Formula & Case & Functional & Remark & Result \\
\hline
CCHCHCC/Ru(10-15) & - & rev-vdW-DF2 & - & net Bader charge on the adsorbate -1.31 e; work function change on adsorption (one adsorbate per 1.35 nm²) -0.20 eV; highest harmonic wavenumber of the adsorbate 3064 cm-1 \\
CH3CH(CH3)O adsorbed on Mo(110) & - & rev-vdW-DF2 & - & net Bader charge on the adsorbate -0.64 e; work function change on adsorption (one adsorbate per 1.12 nm²) -0.69 eV; highest harmonic wavenumber of the adsorbate 3015 cm-1 \\
CH$_4$ on α-cristobalite SiO$_2$(101) with 2.4 trimethylsiloxy and 2.4 OH groups per nm² & undissociated, 0.61 molecules/nm² & r2SCAN+rVV10 & one of several forms of this termination & net Bader charge on the adsorbate 0.00 e; vacuum level shift on adsorption 0.01 eV \\